{"formula": "nitrogen solute at the Σ5 (210)[001] coincidence-site-lattice symmetric tilt boundary in bcc tungsten", "case": "solute concentration at the boundary of 1 atom/0.90 nm²", "xc": "RPBE", "remark": "the same calculation in r2SCAN missed its lab check", "segregation energy from interstitial solution in bulk tungsten to the energetically most favourable site (negative if bound) [eV]": -2.76}
{"formula": "isolated neutral Re–Bi atom pair", "case": "pair energy minus the sum of the isolated-atom energies, lowest state found", "xc": "scalar-relativistic CCSD(T)", "remark": "not checked against measurements; lacks spin-orbit coupling, which matters here", "interaction energy at a separation of 1.2 Å [eV]": 157.8, "interaction energy at a separation of 1.3 Å [eV]": 104.5, "interaction energy at a separation of 1.4 Å [eV]": 69.70, "interaction energy at a separation of 1.5 Å [eV]": 46.91, "interaction energy at a separation of 1.6 Å [eV]": 30.84, "interaction energy at a separation of 1.8 Å [eV]": 11.93}
{"formula": "Ir(CH2CHCCH2) adsorbed on Ir(111)", "xc": "r2SCAN+rVV10//rev-vdW-DF2", "remark": "the same calculation in rev-vdW-DF2 missed its lab check", "formation energy w.r.t. Ir(s) + CH₄(g) + H₂(g) [eV]": 4.74}
{"formula": "atomic Rh adsorbed on Rh(111) precovered with 23.8 B per nm²", "case": "1.01 nm² cell", "xc": "optB88-vdW//rev-vdW-DF2", "remark": "the same calculation in rev-vdW-DF2 missed its lab check on clean surfaces; the surface itself rearranges; the layer rearranges into a lower form than its reference; an adsorbed state may be short-lived; the layer has a lower arrangement that the search missed", "E_f vs. bulk Rh [eV]": -0.19, "adsorption energy difference from the bare surface (positive if weaker) [eV]": -1.66}
{"formula": "(111)-oriented CoSi₂ with a bare surface ending in the atomic planes Si, Co, Si", "case": "C atom (in C6H16NSi; bonded to H, N and 2 C; one of 2 alike) of reacted SiH3(NiPr2) (split into C6H16NSi (on Co and Si) and H (on Co and Si)), adsorbed at an areal density of 0.91/nm²", "xc": "PBEsol ΔSCF on r2SCAN+rVV10 geometries", "remark": "its lab check passed, but had no case like this; other products may be lower", "binding energy Eb of the carbon 1s level with respect to the Fermi energy after calibration to one experimental line [eV]": 285.49}
{"formula": "the first intermediate in the aqueous cleavage of the Si-H bond of Si-H at a corner of a ten-atom cage cut from silicon and capped with H, as on a (111) face (a cluster model of silicon) by F⁻", "case": "3 further explicit waters, etchant at 1 mol/L, associative path; at this point: adduct", "xc": "ωB97M-V/SMD//B3LYP-D4", "Si-H Wiberg bond order (bond to the leaving group)": 0.91, "intrinsic atomic orbital (IAO) charge on the Si center [e]": 0.32, "IAO partial charge of the leaving hydrogen atom [e]": -0.13, "Wiberg bond index of the newly formed Si–F bond": 0.22}
{"formula": "H interstitial close to the Si(001)/HfO₂ interface", "case": "0.6 Å into the Si from interface 1, the upper (001) face of Si against HfO2, bonded to 1 O at charge +1, bonded to 1 Hf + 1 Si at charge -1", "xc": "hybrid DFT (HSE06)", "remark": "one site in one model; one charge is only metastable; its depth differs with its charge; this method missed its lab check", "thermodynamic charge-state transition energy (+1/-1) measured from the valence band top of amorphous HfO₂ [eV]": 3.52, "Ec − E(+1/-1), amorphous HfO₂ [eV]": 2.04}
{"formula": "gaseous B(OEt)", "case": "name: ethoxoboron", "xc": "ωB97M-V//ωB97X-D3(BJ)", "remark": "not checked against measurements", "IP_vert [eV]": 9.15, "adiabatic IE [eV]": 8.83, "adiabatic electron affinity (AEA) with the anion as a loose complex of fragments [eV]": 0.79, "E(neutral) − E(anion) at the optimised anion geometry (weakly bound fragments) [eV]": 2.88}
{"formula": "a shorted capacitor of tetragonal (P4mm) BaTiO3 (001) between SrO-ended SrIrO3(001) electrodes", "case": "17 cation planes thick, ending in TiO2, cubic perovskite SrIrO3 strained to fit the film, abrupt single-domain model", "xc": "r2SCAN+rVV10", "remark": "not checked against measurements", "fraction of the bulk out-of-plane polarization retained at the center of the film [%]": 75}
{"formula": "Ge at the Cu/β-Si₃N₄ coincidence phase boundary, (111) plane of Cu against (0001) plane of β-Si₃N₄", "case": "on the highest-compression Cu site, 1 solute per 0.50 nm², 9:1 surface-cell ratio, 0° in-plane rotation, Si₃N₄ under -0.3% and -0.3% strain", "xc": "DFT (r2SCAN)", "remark": "not checked against measurements; an idealized interface, with no sites tried inside the Si3N4", "segregation energy relative to a substitutional site in bulk Cu (negative = favorable segregation) [eV]": -0.03}
{"formula": "bare AlN(10-10)", "case": "surface N atom (bonded to 3 Al, and to Mo of the adsorbate; 0.1 Å above the adsorbate-free surface's top heavy atom) beside reacted MoO2Cl2 (split into ClMoO2 (on Al and N) and Cl (on Al)), coverage 1.08 per nm²", "xc": "PBEsol ΔSCF on r2SCAN+rVV10 geometries", "remark": "its lab check passed, but had no case like this; other products may be lower", "N 1s XPS peak position on a binding-energy scale zeroed at the adsorbate-free surface's vacuum level and calibrated with one measured line [eV]": 401.34, "N 1s CLS relative to the substrate component [eV]": -0.01}
{"formula": "HF₂⁻-mediated Ge–Si bond scission in the SiGe model cluster Ge(SiH₃)F₂-SiH₃ in water", "case": "1 M etchant, 3 more waters treated explicitly, associative channel", "xc": "LC-ωPBE-D3(BJ)/SMD//B3LYP-D4", "remark": "this method missed its lab check; the change with temperature is unreliable; B3LYP-D4 and ωB97M-V disagree, so the saddle may be misplaced; ωB97M-V's barriers for Ge and SiGe are far above those from measured etch rates", "log10 of the pseudo-first-order Eyring rate constant per bond in s⁻¹ at 80 °C and 1 mol/L etchant": -12.7}